DFT results

When CrNb2Se4 (C2/m) is calculated with DFT (r2SCAN), the reflectivity at 450 nm is 37 %, the reflectivity at 550 nm is 37 %, the reflectivity at 633 nm is 41 % and the reflectivity at 650 nm is 40 %. When HfTiPd2 (P4/mmm) is calculated with DFT (r2SCAN), the reflectivity at 450 nm is 36 %, the reflectivity at 550 nm is 54 %, the reflectivity at 633 nm is 63 % and the reflectivity at 650 nm is 64 %. When orthorhombic TiCrB2 (Amm2) is calculated with DFT (r2SCAN), the reflectivity at 450 nm is 47 %, the reflectivity at 550 nm is 46 %, the reflectivity at 633 nm is 53 % and the reflectivity at 650 nm is 54 %. When tetragonal HfAl8 (I4/mmm) is calculated with DFT (r2SCAN), the reflectivity at 450 nm is 76 %, the reflectivity at 550 nm is 76 %, the reflectivity at 633 nm is 75 % and the reflectivity at 650 nm is 75 %. When tetragonal Ca2PdCu3P4 (P-4m2) is calculated with DFT (r2SCAN), the reflectivity at 450 nm is 37 %, the reflectivity at 550 nm is 34 %, the reflectivity at 633 nm is 46 % and the reflectivity at 650 nm is 49 %. When monoclinic La3Rh7Sb4 (C2/m) is calculated with DFT (r2SCAN), the reflectivity at 450 nm is 45 %, the reflectivity at 550 nm is 50 %, the reflectivity at 633 nm is 52 % and the reflectivity at 650 nm is 52 %. We ran DFT (r2SCAN) on tetragonal Pt7ZnSi2 (I4/mmm) and found that its reflectivity at 450 nm is 57 %, its reflectivity at 550 nm is 62 %, its reflectivity at 633 nm is 63 % and its reflectivity at 650 nm is 62 %. When monoclinic Y4ZnSe2S (P2/m) is calculated with DFT (r2SCAN), the reflectivity at 450 nm is 30 %, the reflectivity at 550 nm is 38 %, the reflectivity at 633 nm is 44 % and the reflectivity at 650 nm is 45 %. When orthorhombic CaMg2Au4 (Immm) is calculated with DFT (r2SCAN), the reflectivity at 450 nm is 67 %, the reflectivity at 550 nm is 71 %, the reflectivity at 633 nm is 70 % and the reflectivity at 650 nm is 71 %. When orthorhombic HfIr3Zn2 (Cmmm) is calculated with DFT (r2SCAN), the reflectivity at 450 nm is 48 %, the reflectivity at 550 nm is 48 %, the reflectivity at 633 nm is 48 % and the reflectivity at 650 nm is 49 %. When Cu4AgSb (F-43m) is calculated with DFT (r2SCAN), the reflectivity at 450 nm is 53 %, the reflectivity at 550 nm is 67 %, the reflectivity at 633 nm is 73 % and the reflectivity at 650 nm is 75 %. When orthorhombic YMg7Zn5 (Imm2) is calculated with DFT (r2SCAN), the reflectivity at 450 nm is 76 %, the reflectivity at 550 nm is 76 %, the reflectivity at 633 nm is 75 % and the reflectivity at 650 nm is 75 %. We ran DFT (r2SCAN) on ScPt2Zn (Pmmn) and found that its reflectivity at 450 nm is 47 %, its reflectivity at 550 nm is 56 %, its reflectivity at 633 nm is 64 % and its reflectivity at 650 nm is 65 %. We ran r2SCAN+rVV10 on Y6SbTe5 (C2/m) and found that its reflectivity at 450 nm is 21 %, its reflectivity at 550 nm is 13 %, its reflectivity at 633 nm is 20 % and its reflectivity at 650 nm is 24 %. We ran DFT (r2SCAN) on hexagonal Tm5Ge3C (P6_3/mcm) and found that its reflectivity at 450 nm is 47 %, its reflectivity at 550 nm is 42 %, its reflectivity at 633 nm is 40 % and its reflectivity at 650 nm is 40 %. We ran DFT (r2SCAN) on orthorhombic SrAg2GaSn (Imm2) and found that its reflectivity at 450 nm is 60 %, its reflectivity at 550 nm is 57 %, its reflectivity at 633 nm is 54 % and its reflectivity at 650 nm is 54 %. When cubic La6Pt13Zn4 (Im-3m) is calculated with DFT (r2SCAN), the reflectivity at 450 nm is 43 %, the reflectivity at 550 nm is 48 %, the reflectivity at 633 nm is 51 % and the reflectivity at 650 nm is 52 %. We ran DFT (r2SCAN) on Ca2Au3Al4Sn (P-4m2) and found that its reflectivity at 450 nm is 53 %, its reflectivity at 550 nm is 56 %, its reflectivity at 633 nm is 55 % and its reflectivity at 650 nm is 54 %. We ran DFT (r2SCAN) on orthorhombic Pd3Pt3Sn2 (Pmmm) and found that its reflectivity at 450 nm is 62 %, its reflectivity at 550 nm is 64 %, its reflectivity at 633 nm is 66 % and its reflectivity at 650 nm is 66 %. We ran DFT (r2SCAN) on orthorhombic La2Rh3Ir2B4 (Fmmm) and found that its reflectivity at 450 nm is 45 %, its reflectivity at 550 nm is 49 %, its reflectivity at 633 nm is 50 % and its reflectivity at 650 nm is 52 %. We ran DFT (r2SCAN) on orthorhombic SrPdAl (Pnma) and found that its reflectivity at 450 nm is 58 %, its reflectivity at 550 nm is 58 %, its reflectivity at 633 nm is 56 % and its reflectivity at 650 nm is 56 %. We ran DFT (r2SCAN) on tetragonal TiIr2Cu (P4/mmm) and found that its reflectivity at 450 nm is 66 %, its reflectivity at 550 nm is 65 %, its reflectivity at 633 nm is 61 % and its reflectivity at 650 nm is 60 %. We ran DFT (r2SCAN) on hexagonal La2Ni7Al12 (P-6) and found that its reflectivity at 450 nm is 55 %, its reflectivity at 550 nm is 50 %, its reflectivity at 633 nm is 51 % and its reflectivity at 650 nm is 51 %. When Zr4O (Pm-3m) is calculated with DFT (r2SCAN), the reflectivity at 450 nm is 63 %, the reflectivity at 550 nm is 63 %, the reflectivity at 633 nm is 62 % and the reflectivity at 650 nm is 62 %. When Sr2AgSn (P4/mmm) is calculated with DFT (r2SCAN), the reflectivity at 450 nm is 49 %, the reflectivity at 550 nm is 47 %, the reflectivity at 633 nm is 52 % and the reflectivity at 650 nm is 53 %. We ran DFT (r2SCAN) on tetragonal Pt2RhIn (I4/mmm) and found that its reflectivity at 450 nm is 61 %, its reflectivity at 550 nm is 59 %, its reflectivity at 633 nm is 59 % and its reflectivity at 650 nm is 59 %. When trigonal Ca2IrC2 (P-3m1) is calculated with DFT (r2SCAN), the reflectivity at 450 nm is 42 %, the reflectivity at 550 nm is 39 %, the reflectivity at 633 nm is 35 % and the reflectivity at 650 nm is 34 %. We ran DFT (r2SCAN) on orthorhombic Y2Mg3In3 (Pmmm) and found that its reflectivity at 450 nm is 59 %, its reflectivity at 550 nm is 62 %, its reflectivity at 633 nm is 60 % and its reflectivity at 650 nm is 60 %. When monoclinic La3Ni2Ga3 (C2/m) is calculated with DFT (r2SCAN), the reflectivity at 450 nm is 57 %, the reflectivity at 550 nm is 55 %, the reflectivity at 633 nm is 57 % and the reflectivity at 650 nm is 58 %. When monoclinic Y4AlSe2S (P2/m) is calculated with DFT (r2SCAN), the reflectivity at 450 nm is 33 %, the reflectivity at 550 nm is 37 %, the reflectivity at 633 nm is 42 % and the reflectivity at 650 nm is 43 %. When orthorhombic La8PdIn2 (Immm) is calculated with DFT (r2SCAN), the reflectivity at 450 nm is 60 %, the reflectivity at 550 nm is 61 %, the reflectivity at 633 nm is 62 % and the reflectivity at 650 nm is 63 %. When La2Mg2Zn15 (R-3m) is calculated with DFT (r2SCAN), the reflectivity at 450 nm is 69 %, the reflectivity at 550 nm is 71 %, the reflectivity at 633 nm is 68 % and the reflectivity at 650 nm is 68 %.